First-principles data

We ran PET-OMAD-S (machine-learned potential) on cubic spinel zinc gallium oxide (+1.5% biaxial strain in the (001) plane) and found that its energy relative to the unstrained cell is 3.232 meV/atom and its mean in-plane stress, positive in tension is 3.203 GPa.
When OZr$_{3}$ (P6$_{3}$22, no. 182) (+1% biaxial strain in the (0001) plane, other dimensions held) is calculated with SevenNet-l3i5 (machine-learned potential), the energy relative to the unstrained cell is 2.631 meV/atom and the mean in-plane stress, positive in tension is 2.299 GPa.
When CdMgS$_{4}$Zn$_{2}$ (I$\bar{4}$2m, no. 121) (+2.25% biaxial strain in the (001) plane, other dimensions held) is calculated with PET-OMAD-S (machine-learned potential), the energy relative to the unstrained cell is 8.960 meV/atom and the mean in-plane stress, positive in tension is 2.862 GPa.
We ran r2SCAN on Mn$_{3}$RhTi$_{4}$ (P4/mmm, no. 123) (-4.5% uniaxial strain along [110], other dimensions held) (remark: doubtful) and found that its energy relative to the unstrained cell is 28.49 meV/atom.
We ran PBEsol on CdN$_{2}$Zr (I4$_{1}$/amd, no. 141) (+1.5% uniaxial strain along [001]) and found that its energy relative to the unstrained cell is 0.800 meV/atom and its uniaxial stress, positive in tension is 1.589 GPa.
When wurtzite ZnTe (P63mc) (-1% uniaxial strain along [11-20]) is calculated with Stillinger-Weber (force field), the energy relative to the unstrained cell is 0.483 meV/atom and the uniaxial stress, positive in tension is -0.544 GPa.
When As$_{3}$GaIn$_{3}$P (Cm, no. 8) (-1% biaxial strain in the (001) plane) is calculated with BEEF-vdW, the energy relative to the unstrained cell is 1.626 meV/atom and the mean in-plane stress, positive in tension is -0.927 GPa.
When wurtzite-stannite Cu$_{2}$GeHgS$_{4}$ (+0.75% biaxial strain in the (010) plane) is calculated with PBEsol, the energy relative to the unstrained cell is 0.810 meV/atom and the mean in-plane stress, positive in tension is 0.970 GPa.
When Cd7STe6 (R3m) (+1% biaxial strain in the (0001) plane, other dimensions held) is calculated with r2SCAN, the energy relative to the unstrained cell is 1.584 meV/atom and the mean in-plane stress, positive in tension is 0.931 GPa.
We ran BLYP on eta2-AlCu (+2.25% biaxial strain in the (001) plane) (remark: doubtful) and found that its energy relative to the unstrained cell is 8.634 meV/atom.
We ran PET-OMAD-S (machine-learned potential) on Ge$_{2}$Pt$_{2}$SeTe (P2$_{1}$, no. 4) (-1% uniaxial strain along [010]) and found that its energy relative to the unstrained cell is 1.098 meV/atom and its uniaxial stress, positive in tension is -1.816 GPa.
We ran SevenNet-0 (machine-learned potential) on FeNi$_{3}$ (Pmmn, no. 59) (-3% biaxial strain in the (001) plane, other dimensions held) and found that its energy relative to the unstrained cell is 24.09 meV/atom and its mean in-plane stress, positive in tension is -12.83 GPa.
When Eu$_{4}$OSb$_{2}$ (I4/mmm, no. 139) (+2.4% biaxial strain in the (001) plane, other dimensions held) is calculated with SevenNet-l3i5 (machine-learned potential), the energy relative to the unstrained cell is 10.84 meV/atom and the mean in-plane stress, positive in tension is 2.358 GPa.
When Pd$_{5}$Pt$_{2}$ (C2/m, no. 12) (+1% biaxial strain in the (001) plane) is calculated with SevenNet-l3i5 (machine-learned potential), the energy relative to the unstrained cell is 2.012 meV/atom and the mean in-plane stress, positive in tension is 2.035 GPa.
When Zr6In2N (P4/mmm) (+1% uniaxial strain along [110], other dimensions held) is calculated with PET-OMat-S (machine-learned potential), the energy relative to the unstrained cell is 1.150 meV/atom and the uniaxial stress, positive in tension is 1.772 GPa.
When Ba$_{2}$InP$_{2}$ (Cmc2$_{1}$, no. 36) (+0.5% biaxial strain in the (001) plane) is calculated with PBEsol, the energy relative to the unstrained cell is 0.219 meV/atom and the mean in-plane stress, positive in tension is 0.250 GPa.
We ran PBEsol on FrAgSnCl2F4 (C2) (+0.8% biaxial strain in the (001) plane) and found that its energy relative to the unstrained cell is 0.289 meV/atom and its mean in-plane stress, positive in tension is 0.228 GPa.
When L12 Fe$_{3}$Ge (+2% uniaxial strain along [001]) is calculated with r2SCAN (remark: doubtful), the energy relative to the unstrained cell is 1.246 meV/atom and the uniaxial stress, positive in tension is 2.357 GPa.
When Fe$_{13}$Ge$_{3}$ (Pm$\bar{3}$m, no. 221) (+0.75% uniaxial strain along [110]) is calculated with CHGNet 0.3.0 (machine-learned potential), the energy relative to the unstrained cell is -0.365 meV/atom and the uniaxial stress, positive in tension is -0.911 GPa.
We ran r2SCAN on NpNi2Si2 (I4/mmm) (+2.25% biaxial strain in the (110) plane) (remark: doubtful) and found that its energy relative to the unstrained cell is -11.04 meV/atom and its mean in-plane stress, positive in tension is 3.403 GPa.
We ran TM on W2SO5 (P4mm) (+1.2% shear strain between [001] and [110]) (remark: doubtful: it relaxed to a cell whose proportions differ from the given one's by over 8%) and found that its energy relative to the unstrained cell is -0.244 meV/atom and its shear stress is 0.017 GPa.
When BiCd$_{4}$Na$_{4}$P$_{2}$Sb (Pm, no. 6) (+1.12% shear strain between [100] and [010]) is calculated with r2SCAN, the energy relative to the unstrained cell is 0.167 meV/atom and the shear stress is 0.209 GPa.
We ran r2SCAN on Ca$_{2}$Ga$_{2}$O$_{5}$ (Ima2, no. 46) (-1% biaxial strain in the (001) plane) and found that its energy relative to the unstrained cell is 2.466 meV/atom and its mean in-plane stress, positive in tension is -3.054 GPa.
We ran EAM (force field) on Fe$_{5}$NiPdPt (Amm2, no. 38) (-0.5% biaxial strain in the (001) plane) and found that its energy relative to the unstrained cell is 0.171 meV/atom and its mean in-plane stress, positive in tension is -0.461 GPa.
When Al$_{5}$Co$_{4}$Mo (P4/mmm, no. 123) (-1% biaxial strain in the (100) plane) is calculated with MACE-MPA-0 (machine-learned potential), the energy relative to the unstrained cell is 1.879 meV/atom and the mean in-plane stress, positive in tension is -2.437 GPa.
When AgAu$_{3}$In$_{2}$Sn$_{3}$ (P3m1, no. 156) (+6.75% shear strain between [11-20] and [0001]) is calculated with r2SCAN, the energy relative to the unstrained cell is 5.109 meV/atom and the shear stress is 1.107 GPa.
We ran PET-OMat-S (machine-learned potential) on CdMnSe2 (Cm) (-0.8% biaxial strain in the (001) plane) and found that its energy relative to the unstrained cell is 0.857 meV/atom and its mean in-plane stress, positive in tension is -0.627 GPa.
When CS2 (Pa-3) (+1.6% biaxial strain in the (001) plane) is calculated with SevenNet-l3i5+D3(BJ) (machine-learned potential), the energy relative to the unstrained cell is 0.160 meV/atom and the mean in-plane stress, positive in tension is 0.072 GPa.
When VRh3 (Pm-3m) (+0.8% biaxial strain in the (001) plane) is calculated with PET-MAD-S 1.6 (machine-learned potential), the energy relative to the unstrained cell is 1.966 meV/atom and the mean in-plane stress, positive in tension is 2.962 GPa.
We ran rev-vdW-DF2 on LiH3O2 (C2/m) (+0.75% biaxial strain in the (001) plane) and found that its energy relative to the unstrained cell is 0.015 meV/atom and its mean in-plane stress, positive in tension is 0.418 GPa.
When RuSi$_{2}$Ti$_{2}$ (P4/mbm, no. 127) (-1.6% uniaxial strain along [100]) is calculated with PET-OMAD-S (machine-learned potential), the energy relative to the unstrained cell is 1.683 meV/atom and the uniaxial stress, positive in tension is -2.372 GPa.
When hexagonal-diamond germanium (+4.5% shear strain between [0001] and [1-100]) is calculated with MACE-MPA-0 (machine-learned potential), the energy relative to the unstrained cell is 6.091 meV/atom and the shear stress is 1.813 GPa.